When cubic ZnS(110) with a Mo2B(101) overlayer is calculated with r2SCAN+rVV10 (remark: this method failed a lab check: work of separation), the work per unit area to separate the interface into two free surfaces is 2.13 J m-2.
We ran r2SCAN+rVV10 on MoB(001) with a Sc3InN(100) overlayer and found that its work per unit area to separate the interface into two free surfaces is 4.09 J m-2, its closest atomic contact across the interface is 2.27 Å and its work function difference (film minus the substrate) is -1.30 eV.
When tetragonal ZrO2(001) contacted by MoN(10-10) is calculated with r2SCAN+rVV10 with HSE06 band edges (remark: this method failed a lab check: a barrier's change between two metals on one substrate), the Schottky barrier height for electrons is 1.38 eV and the Schottky barrier height for holes is 4.31 eV.
We ran r2SCAN+rVV10 on La2SiO5(010) with a PtGe2(101) overlayer and found that its closest atomic contact across the interface is 1.91 Å and its interface dipole potential is 1.47 eV.
We ran DFT-r2SCAN on crystalline Mo3WC4 on amorphous ZrO2 with 4.5 O/nm² between them (remark: a learned potential made the glass; this method failed its lab check) and found that its effective work function is 4.318 eV.
We ran r2SCAN+rVV10 on B(10-11) with a TaN(10-10) (P-62m) overlayer and found that its closest atomic contact across the interface is 1.53 Å and its interface dipole potential is -0.88 eV.
When Ag2BaS2(10-11) with a RbDyS2(10-14) overlayer is calculated with r2SCAN+rVV10, the work per unit area to separate the interface into two free surfaces is 0.67 J m-2, the closest atomic contact across the interface is 2.56 Å and the interface dipole potential is -0.08 eV.
We ran r2SCAN+rVV10 on Bi2Se3(0001) with an YCu5(0001) overlayer and found that its closest atomic contact across the interface is 2.41 Å and its interface dipole potential is -0.49 eV.